PET-MAD-S 1.6 (machine-learned potential) gives tetragonal PdSrO₂ (P4/mmm) (+2% biaxial strain in the (100) plane, other dimensions held) a strain energy per atom of 9.248 meV/atom and a mean in-plane stress (negative in compression) of 4.939 GPa.
CHGNet 0.3.0 (machine-learned potential) predicts that cubic CsNaGeCl₆ (F4̄3m) (+1.6% biaxial strain in the (110) plane, other dimensions held) has a strain energy per atom of 0.648 meV/atom and a mean in-plane stress (negative in compression) of 0.507 GPa.
GGA-PBE gives SiO2 (C2) (-2% biaxial strain in the (001) plane) a strain energy per atom of 5.427 meV/atom and a mean in-plane stress (negative in compression) of -2.287 GPa.
GGA-PBEsol predicts that rhombohedral NiBiO₃ (R3c) (+1% biaxial strain in the (0001) plane) has a strain energy per atom of 1.810 meV/atom and a mean in-plane stress (negative in compression) of 2.817 GPa.
GGA-PBEsol gives a sheet of SnO2 (-1% uniaxial strain in its plane, at right angles to a shortest lattice vector) a strain energy per atom of 1.268 meV/atom and a 2D uniaxial stress σ (positive in tension) of -1.276 N/m.
Stillinger-Weber (force field) predicts that Cd2Zn3S3Te2 (R3m) (+1% biaxial strain in the (11-20) plane) has a strain energy per atom of 2.009 meV/atom and a mean in-plane stress (negative in compression) of 1.263 GPa.
MACE-MPA-0 (machine-learned potential) gives tetragonal Fe₂CuSr₃O₆ (P4/mmm) (+2.25% uniaxial strain along [100], other dimensions held) a strain energy per atom of 4.230 meV/atom and a uniaxial stress σ (positive in tension) of 4.137 GPa.
GGA-PBEsol predicts that α-KHF2 (I4/mcm) (-0.75% uniaxial strain along [110]) has a strain energy per atom of 0.246 meV/atom and a uniaxial stress σ (positive in tension) of -0.418 GPa.
MACE-MPA-0 (machine-learned potential) predicts that Hf3Mo2WC3N3 (P31m) (+1% biaxial strain in the (0001) plane) has a strain energy per atom of 3.273 meV/atom and a mean in-plane stress (negative in compression) of 4.556 GPa.
Tersoff (force field) predicts that GaAs (-1% biaxial strain in the (110) plane) has a strain energy per atom of 1.915 meV/atom and a mean in-plane stress (negative in compression) of -1.351 GPa.
MACE-MPA-0 (machine-learned potential) gives monoclinic AlGa₂ScO₆ (Cm) (+1.5% biaxial strain in the (100) plane, other dimensions held) a strain energy per atom of 4.334 meV/atom and a mean in-plane stress (negative in compression) of 3.729 GPa.
GGA-PBE gives LiF (+1% biaxial strain in the (001) plane, other dimensions held) a strain energy per atom of 0.689 meV/atom and a mean in-plane stress (negative in compression) of 1.516 GPa.
rigid-ion Morse (force field) gives rhombohedral ZnMg₃O₄ (R3̄m) (+1% uniaxial strain along [0001]) a strain energy per atom of 0.834 meV/atom and a uniaxial stress σ (positive in tension) of 2.791 GPa.
GGA-PBEsol predicts that cubic AgNaO (F4̄3m) (+2% biaxial strain in the (001) plane) has a strain energy per atom of 4.918 meV/atom and a mean in-plane stress (negative in compression) of 2.825 GPa.
GGA-PBEsol predicts that an ultrathin sheet of Ga₂TeSe (+0.5% biaxial strain in its plane) has a strain energy per atom of 0.157 meV/atom and a mean in-plane stress (σ_xx + σ_yy)/2 (negative in compression) of 0.364 N/m.
PET-OMat-S+D3(BJ) (machine-learned potential) gives In2Ga2Se3Te (P3m1) (-1.5% biaxial strain in the (0001) plane) a strain energy per atom of 3.190 meV/atom and a mean in-plane stress (negative in compression) of -1.221 GPa.
PET-OMat-S (machine-learned potential) predicts that rhombohedral Si₂CGe (R3m) (-0.75% uniaxial strain along [11-20]) has a strain energy per atom of 0.351 meV/atom and a uniaxial stress σ (positive in tension) of -0.912 GPa.
rigid-ion Morse (force field) predicts that LN-type SnZnO₃ (+2% uniaxial strain along [11-20]) has a strain energy per atom of 3.372 meV/atom and a uniaxial stress σ (positive in tension) of 4.935 GPa.
PET-OMat-S (machine-learned potential) gives rhombohedral W₈TiHf₃ (R3m) (+0.8% uniaxial strain along [0001]) a strain energy per atom of 0.928 meV/atom and a uniaxial stress σ (positive in tension) of 2.048 GPa.
PET-OMAD-S+D3(BJ) (machine-learned potential) predicts that orthorhombic CuY₂KS₄ (Cmcm) (+1% biaxial strain in the (001) plane) has a strain energy per atom of 1.601 meV/atom and a mean in-plane stress (negative in compression) of 1.185 GPa.
r²SCAN gives tetragonal CuAg (P4/mmm) (-3% uniaxial strain along [001]) (remark: doubtful: the k-mesh, or the interpolation on it, may be too coarse) a strain energy per atom of 2.659 meV/atom and a uniaxial stress σ (positive in tension) of -1.164 GPa.
SevenNet-l3i5+D3(BJ) (machine-learned potential) predicts that ScCdInO4 (R3m) (+2.4% biaxial strain in the (0001) plane) has a strain energy per atom of 11.72 meV/atom and a mean in-plane stress (negative in compression) of 5.397 GPa.
GGA-PBEsol gives In2Ga3AlAs6 (P3m1) (-0.5% biaxial strain in the (0001) plane) a strain energy per atom of 0.584 meV/atom and a mean in-plane stress (negative in compression) of -0.694 GPa.
PBE+D3(BJ) predicts that orthorhombic ZnMgO₂ (Pmma) (+1% biaxial strain in the (100) plane) has a strain energy per atom of 1.550 meV/atom and a mean in-plane stress (negative in compression) of 2.289 GPa.
MACE-MPA-0 (machine-learned potential) predicts that monoclinic In₄PAsSb₂ (Cm) (+1% biaxial strain in the (001) plane) has a strain energy per atom of 1.212 meV/atom and a mean in-plane stress (negative in compression) of 0.606 GPa.
MACE-MPA-0 (machine-learned potential) predicts that YbScSi2 (Amm2) (-0.75% biaxial strain in the (100) plane) has a strain energy per atom of 1.076 meV/atom and a mean in-plane stress (negative in compression) of -1.151 GPa.
MACE-MPA-0 (machine-learned potential) predicts that orthorhombic NbZrHf₂O₈ (Pmm2) (+1.2% biaxial strain in the (010) plane) has a strain energy per atom of 2.586 meV/atom and a mean in-plane stress (negative in compression) of 2.955 GPa.
r²SCAN predicts that orthorhombic Ge₃Si₅ (Cmm2) (+1.6% uniaxial strain along [010]) has a strain energy per atom of 2.593 meV/atom and a uniaxial stress σ (positive in tension) of 2.587 GPa.
PET-MAD-S 1.6 (machine-learned potential) predicts that rhombohedral Ti₂SrBaO₆ (R3m) (-2% biaxial strain in the (0001) plane) has a strain energy per atom of 10.66 meV/atom and a mean in-plane stress (negative in compression) of -7.181 GPa.
PET-OMat-S (machine-learned potential) predicts that monoclinic Nb₃TaTi₂N₆ (Cm) (-1.2% biaxial strain in the (100) plane) has a strain energy per atom of 5.798 meV/atom and a mean in-plane stress (negative in compression) of -7.675 GPa.
PET-OMAD-S (machine-learned potential) predicts that tetragonal Sn₄Au₃InCu₄ (P4mm) (+1.6% biaxial strain in the (001) plane) has a strain energy per atom of 2.815 meV/atom and a mean in-plane stress (negative in compression) of 1.465 GPa.
LDA gives hexagonal WMoS₄ (P6̄m2) (-1% biaxial strain in the (0001) plane) a strain energy per atom of 3.585 meV/atom and a mean in-plane stress (negative in compression) of -3.179 GPa.